Calculated properties

We ran DFT (r2SCAN) on NaZnP in P4/nmm, tetragonal and found that its density is 3.55 g/cm³, its energy above competing phases is 21 meV/atom and its cohesive energy is 2.51 eV/atom.
When the (010) surface of Cd4OS3 in Pmn21 is calculated with r2SCAN+rVV10, the semilocal electron affinity is 5.34 eV and the semilocal ionisation energy is 6.45 eV.
When the Hf₂AlSi₂ (121) surface in Immm, orthorhombic is calculated with DFT (r2SCAN), the surface energy is 1.39 J/m2.
We ran DFT (r2SCAN) on the NiPdAs (20-21) surface in P-62m, hexagonal (no spin) and found that its surface energy is 0.95 J/m2.